Computed values

Formula & Symmetry & System & Functional & Remark & Result \\
\hline
Zr2AgIn & No. 139 & v_Ag^{0}, 32-atom supercell & r2SCAN+SOC & - & DOS near EF (about ±0.4 eV) 0.942 states/eV per atom \\
LaNi4Zn8 & No. 12 & Cu_Zn (10-fold site), 1 of 16 replaced & DFT-PBEsol & - & DOS near EF (about ±0.4 eV) 0.547 states/eV per atom \\
NiRu2Cu2Al5 & No. 8 & - & DFT-r2SCAN & - & DOS near EF (about ±0.4 eV) 0.447 states/eV per atom \\
WAl5 & No. 182 & Pb_W, 1 of 8 replaced & DFT-PBEsol & - & DOS near EF (about ±0.4 eV) 0.307 states/eV per atom \\
Ta3Mo2 & No. 166 & v_Ta^{0} (next to 6 Mo and 8 Ta), 35-atom supercell & DFT (LDA) & - & DOS near EF (about ±0.4 eV) 0.854 states/eV per atom \\
Nb3Au2 & I4/mmm & W substituting for Nb (next to 2 Au and 12 Nb), 16.7% W & DFT-r2SCAN & - & DOS near EF (about ±0.4 eV) 0.565 states/eV per atom \\
Mg3TiRh4 & No. 123 & Au_Rh, 1 of 16 replaced & DFT-PBEsol & - & DOS near EF (about ±0.4 eV) 0.347 states/eV per atom \\
Zr5Ni4Al & No. 83 & Nb_Zr (4-fold site), 1 of 15 replaced & r2SCAN+rVV10 & - & DOS near EF (about ±0.4 eV) 0.731 states/eV per atom \\
YB & No. 63 & v_B^{0}, 36-atom supercell & DFT-r2SCAN & - & DOS near EF (about ±0.4 eV) 0.621 states/eV per atom \\
YbCu4Cd & F-43m & - & DFT-r2SCAN & doubtful: the average over energy may be far from the value at the Fermi level itself, and can even change the other way & DOS near EF (about ±0.4 eV) 1.888 states/eV per atom \\
Ge8Si5C3 & No. 8 & - & r2SCAN+rVV10 & - & DOS near EF (about ±0.4 eV) 0.103 states/eV per atom \\
Zr4Co7Ge6 & Im-3m & In substituting for Zr, 1 in 8 & DFT-HSE06 & - & DOS near EF (about ±0.4 eV) 0.432 states/eV per atom \\
Fe2ZnAl & No. 139 & v_Fe^{0}, 36-atom supercell & DFT-r2SCAN & - & DOS near EF (about ±0.4 eV) 0.510 states/eV per atom; spin polarisation of the electronic states near the Fermi level -35.96 %; net μ_spin per cell 42.18 Bohr magnetons; maximum site-projected spin moment 2.767 Bohr magnetons \\
TiCoPdGa & F-43m & - & r2SCAN-L & - & DOS near EF (about ±0.4 eV) 0.548 states/eV per atom; spin polarisation of the electronic states near the Fermi level 0.27 %; maximum site-projected spin moment 1.363 Bohr magnetons \\
CsRbCd2Sb2 & P4mm & Li substituting for Cd, 1 in 8 & vdW-DF2 & - & DOS near EF (about ±0.4 eV) 0.299 states/eV per atom \\
BaMnRhP2 & No. 119 & Co_Mn, 1 of 5 replaced & HSEsol & - & DOS near EF (about ±0.4 eV) 0.277 states/eV per atom \\